rev-vdW-DF2//r2SCAN+rVV10 run on amorphous SiO2 with 4.1 OH/nm², reaction O-[C8H11O2Si]* + MoO2Cl2 → O-MoOCl2(O[C8H11O2Si])* at a full inhibitor layer of trimethoxy(phenyl)silane (bound by SiPh(OMe)3 + H* → SiC8H11O2* + CH4O; 2.1 per nm²), less one molecule per cell,, simulation cell cross-section 1.45 nm² (remark: not checked against measurements; one patch of a glass that a learned potential made; the reference layer relaxed to a lower form; the slab has a lower form) finished: apparent activation energy relative to the separated reactants = 1.00 eV, ΔE‡ (from the adsorbed state) = 1.80 eV, energy change of reaction from isolated reactants to adsorbed products = 0.03 eV
r2SCAN+rVV10 run on a-Si3N4 slab carrying 4.3 F and 4.3 NH per nm² of surface, etch step (*N)SiF3 + HF(g) + HF(g) → *NH + HF(g) + SiF4(g) (HF breaking the last Si-N back bond, with a second HF as the proton's relay; once the site has reacted with 2 HF), Si center with bond distances of 1.57, 1.57 and 1.58 Å to F and 1.68 Å to N before reaction, 1.68 Å bond cleaved, 1.16 nm² simulation cell (remark: this method missed its lab check on barriers; a higher saddle may lie on the way; its edge-sharing tetrahedra may be unusually reactive; one patch of a glass that a learned potential made; one site of one small amorphous model; the reference surface relaxed to a lower form; the surface is metastable, as it has a lower form) finished: ETS (relative to separated reactants) = -0.09 eV, backward barrier from the surface-bound products = 1.11 eV
optB88-vdW//r2SCAN+rVV10 run on bare (0001) face of ruthenium, reaction Ru(chd)(CO)3 → Ru(chd)(CO)2* + CO* (Ru(chd)(CO)3 = tricarbonyl(1,3-cyclohexadiene)ruthenium) at a full inhibitor layer of bis(dimethylamino)dimethylsilane (bound by SiMe2(NMe2)2 → SiC6H17N2* + ½ H2; 1.9 per nm²), simulation cell cross-section 1.57 nm² (remark: not checked against measurements; the inhibitors move aside, over an unknown barrier; the top may be a constrained point on the way into the layer) finished: apparent activation energy relative to the separated reactants = 0.16 eV, increase in TS energy caused by the inhibitor, relative to the uninhibited surface, each at its best site = 3.39 eV
RPBE//r2SCAN+rVV10 run on OH-terminated α-Al2O3(0001) with a bridging-OH coverage of 15.3 per nm², reaction O-H* + Ir(acac)3 → O-Ir(acac)2* + Hacac (first ligand exchange), periodic surface cell, 1.37 nm² (remark: r2SCAN+rVV10 missed its lab check on barriers; a higher saddle may lie on the way; a structure isn't fully relaxed; crowded by its periodic images) finished: TS energy vs. separated reactants = 3.48 eV